DFT results

amorphous In-Ga-Zn oxide (In:Ga:Zn = 1:1:4), O atom (of those within 4 Å) whose 1s level changes most at interstitial H (charge -1) by LAK on r2SCAN geometries (remark: such values missed their lab check; a learned potential made the glass; some sites include a lasting rearrangement of the glass; most sites probably have a lower form) => mean abs(C_Q) of ¹⁷O bonded to 1 In and 3 Zn (5 sites) 2.74 MHz
amorphous In-Ga oxide (In:Ga = 1:2), O atom (of those within 4 Å) whose 1s level changes most at interstitial H (charge -1) by HSE06 on r2SCAN geometries (remark: such values missed their lab check; a learned potential made the glass; some sites include a lasting rearrangement of the glass; most sites probably have a lower form) => average absolute ¹⁷O quadrupole coupling constant C_Q for 32 sites 4.49 MHz, 32-site minimum of the magnitude of C_Q = eQV_zz/h for O-17 1.74 MHz, 32-site maximum of the magnitude of C_Q = eQV_zz/h for O-17 6.60 MHz, 1σ width of the distribution of oxygen-17 quadrupolar coupling (C_Q) magnitudes over 32 sites 1.47 MHz, size of the quadrupole coupling C_Q of ¹⁷O, mean over the 3 sites where it's bonded to 3 Ga 5.55 MHz, mean abs(C_Q) of ¹⁷O bonded to 2 In and 1 Ga (6 sites) 5.20 MHz